Calculated properties

When Y2GaVO6 in No. 14 is calculated with HSE06, the calculated band gap is 2.9 eV.
We ran G₀W₀@r2SCAN on Mn(SeO3)(SeO4) in No. 147 (start: r²SCAN) and found that its G₀W₀(r²SCAN) bandgap is 3.10 eV, its minimum direct quasiparticle gap within a single spin channel (G_0W_0, r²SCAN starting point) is 3.23 eV, its splitting between majority- and minority-spin conduction band minima in r²SCAN-based G0W0 is 0.00 eV and its spin splitting ΔE_VBM (G₀W₀/r²SCAN) is 0.00 eV.